Calculated properties

Compound; Symmetry; Case; Theory; Remark; Classical electron capture barrier at charge -3 from the configuration coordinate diagram [eV]; Marcus barrier for conduction-band electron capture by the -3 charge state [eV]
monoclinic HfO2; P21/c; arsenic on the hafnium site, total spin moment of 0 μB in the -3 charge state and 1 μB in the -4 charge state; HISS; "one charge is never the lowest (negative U); the same atoms are lower as another defect; a lower electronic state was found; it has rearranged away from the named sites; one vibration describes it poorly; the carrier changes its orbital on the way; from an extrapolated curve; such barriers missed their lab check, and real ones can be far lower"; 1.77; 0.74